r2SCAN meta-GGA run on orthorhombic Ba₃Pd₄Si₄ (Immm) finished: mean atoms-in-molecules (AIM) charge on Ba = 1.26 e, mean atoms-in-molecules (AIM) charge on Pd = -0.79 e, mean atoms-in-molecules (AIM) charge on Si = -0.16 e
r²SCAN+U+rVV10 run on CrPaCl6 (C2/m) finished: mean atoms-in-molecules (AIM) charge on Cr = 1.41 e, mean atoms-in-molecules (AIM) charge on Pa = 2.49 e, mean atoms-in-molecules (AIM) charge on Cl = -0.65 e